- Si, Tc<sub>i</sub> center, charge 0, spin 1/2, about D2d symmetry, nucleus: Tc with 10 Si at 2.43 to 2.74 Å, part of the defect and with the most spin: DD-PBE0 on HSE06 geometries (remark: transition-metal guests' couplings missed their lab check; sensitive to the k-mesh; the orbital term is left out, and may be large) isotropic ⁹⁹Tc hyperfine coupling a -129 MHz, axial ⁹⁹Tc hyperfine coupling b (A∥ = a + 2b) -50.1 MHz